Simulation summary

Within r²SCAN+SOC, orthorhombic Mg₃Ta₂TiOs₆ in No. 65 is found to have a density of electronic states g(E) within roughly 0.4 eV on either side of the Fermi level of 0.700 states/eV per atom and an energy of mixing ΔE_mix (reference states: MgTaOs₂ and MgTiOs₂, both in space group P4/mmm) of -3.970 meV per atom. Within revTPSS, the orthorhombic ordered PbS₀.₄Se₀.₂Te₀.₄(010) surface in No. 44 (9.3 Å thick film) (remark: doubtful: it includes the strain energy of another functional's geometry) is found to have a surface formation energy of 0.21 J/m^2. Within HSE06@PBE, cubic Rb₂SiF₆ in No. 225 is found to have a theoretical smallest direct gap of 9.604 eV. Within r²SCAN, the (11-20) surface of Cd4SnS4Se in R3m (7.8 Å film) is found to have a mean NN distance of 2.572 Å, a distance between the top and bottom atomic planes of the slab of 7.360 Å and a min. internuclear distance of 2.491 Å.